Computed values

Formula, Space group, Functional, Remark, Result
tetragonal Be3Cu2Fe, P4/mmm, r2SCAN, -, magnetic moment 0.35 μB per atom
TiSF, Pmmn, r2SCAN, -, width of the clear window above the lowest plasmon 0.66 eV; width of the hyperbolic range of photon energy 1.88 eV; chroma C* 25; lightness L* 61; redness a* 8; yellowness b* 24
tetragonal PdCs2I2Cl4, I4/mmm, r2SCAN, -, density 4.22 g/cm³; energy above competing phases -21 meV/atom; cohesive energy 2.77 eV/atom
layered TiLiO2, R-3m, "r2SCAN, from the optical spectrum", -, plasma energy of the free electrons 2.74 eV
RaAc3Bi4, Pm-3m, PBEsol, -, logarithmic mean energy of the phonons that couple 6.6 meV; product of λ and the phonons' mean square energy 20 meV²
tetragonal ZnHgGeS4, I-4, "r2SCAN with independent particles and HSE06's gap, at 589 nm", -, "birefringence at 589 nm, if that lies below the direct gap 0.058; refractive index at 589 nm, if that lies below the direct gap 2.58"
monoclinic ErCCl, C2/m, r2SCAN, -, density 6.00 g/cm³; energy above competing phases 39 meV/atom; states at Fermi level 0.22 per eV per atom
orthorhombic AuMg2Sr2, Immm, PBEsol, -, density 4.68 g/cm³; states at Fermi level 0.74 per eV per atom
monoclinic PtPdSe4, C2/m, r2SCAN+rVV10, -, "spin polarisation of the current, negative for the minority spin 0.0 %; Fermi velocity 4.65 10⁵ m/s; lowest plasma frequency of any direction 2.73 eV; resistivity times mean free path 27.1 10⁻¹⁶ Ω m²; resistivity times mean free path, along the best axis 24.1 10⁻¹⁶ Ω m²; resistivity times mean free path, along the worst axis 30.8 10⁻¹⁶ Ω m²"
cubic caesium hexachlorogermanate (Cs2GeCl6), Fm-3m, rev-vdW-DF2, -, magnetic moment 0.00 μB per atom
monoclinic CrRbCl3, C2/m, r2SCAN+rVV10, -, volume 25.6 Å³ per atom
hexagonal lead dibromide (PbBr2), P-62m, r2SCAN+rVV10, without LO-TO splitting, highest zone-center phonon 159 cm⁻¹